Computed values

Formula, Case, Functional, Remark, "log₁₀ of the equilibrium fractional surface coverage of the undissociated molecule at 250 °C, reactions excluded"
amorphous SiO2 with 4.1×10¹⁴ OH/cm², "tetrakis(dimethylamido)hafnium adsorbed on a full inhibitor layer of butanoic acid (bound by nPrCOOH + OH* → C4H7O2* + H2O; 3.4 per nm²), less one molecule per cell,, at a gas pressure of 10 Pa, in a 1.45 nm² simulation cell", transition-state theory on ωB97M-V//r2SCAN+rVV10, not checked against measurements; one patch of a glass that a learned potential made; the slab has a lower form; with estimated vibrations, -8.8